DFT results

According to HSE06, In2GaPAs2 (P3m1) has a calculated width of the largest electronic gap close to EF of 0.535 eV and a calculated energy gap between occupied and unoccupied states of 0.535 eV. At the SCAN level, the (11-20) surface of SnSi5 (P3m1) (7.9 Å film, hydrogen-capped) shows a conduction band minimum below the vacuum level of 3.45 eV. According to PBEsol, the (100) surface of TiTa (Cmmm) (8.1 Å film) has a vacuum work function of 3.60 eV. According to PBEsol, w-AlN (10-10) (t_film = 10.8 Å) has a surface energy of 2.31 J m-2. At the PET-OMat-S (machine-learned potential) level, a neutral Cd interstitial in CdSe (Cmc21) (under -0.8% of biaxial strain in the (11-20) plane, 32-atom cell, Cd-rich) shows an E_f of 1.71 eV. At the PBE0@PBE level, monoclinic K2TaNbO6 (C2) shows a calculated width of the largest electronic gap close to EF of 4.370 eV and a calculated energy gap between occupied and unoccupied states of 4.370 eV. In experiments on KTa0.5Nb0.5O3 (alloy), the band gap is 3.6 eV. At the LDA level, substitutional Hg on the Al site (site 2 of 2) in tetragonal TiNbRu4Al2 (P4/mmm) (1 of 8 replaced) shows a lattice constant a of 4.291 Å, a unit-cell parameter c of 6.062 Å, a ⟨dNN⟩ (dopant site, 8-fold coordination) of 2.695 Å and a volume change per atom of 1.448 %. At the PBEsol level, the (110) surface of rock-salt TiN (Fm-3m) (9.0 Å film) shows a vacuum work function of 2.88 eV. In the lab, TiN (Fm-3m) shows a work function of 4.7 eV. According to TPSS, neutral O in an interstitial position in rhombohedral Hf5CN4 (R-3m) (30-atom host supercell, chemical potentials taken from the elemental phases) (remark: doubtful: it includes the strain energy of another functional's geometry) has an E_f of -0.37 eV. At the PBE+D3(BJ) level, triclinic Si3GeN4O2 (P1) (remark: doubtful: it includes the strain energy of another functional's geometry) shows a ΔEf of -1.45 eV per atom. According to r²SCAN+rVV10, tetragonal CoIr (P4/mmm) has an average DOS within approximately ±0.4 eV of the Fermi level of 1.231 states/eV per atom, a spin polarization ratio near the Fermi energy of -1.97 % and a highest spin magnetic moment among all atomic sites of 1.349 μB. At the PBEsol level, cubic Sr2TiMnO6 (Fm-3m) (remark: not the ground state) shows a lattice constant a of 7.665 Å. According to PBE, orthorhombic TiTaAl4 (010) (Amm2) (t_film = 5.8 Å) (remark: doubtful: it includes the strain energy of another functional's geometry) has a surface energy of 1.78 J m-2. According to PBEsol, a neutral Cu interstitial in InGa2N3 (I-4m2) (under +2% of biaxial strain in the (001) plane (on the ordered crystal's own axes), 30-atom cell) has a largest atomic shift in the host crystal of 0.136 Å. At the MACE-MPA-0 (machine-learned potential) level, monoclinic MgCd2Zn3O6 (C2) shows a bulk modulus K of 108 GPa. According to PBEsol, orthorhombic TiMoSi4 (110) (F222) (t_film = 6.1 Å) (remark: doubtful: it includes the strain energy of another functional's geometry) has a surface energy of 2.70 J m-2.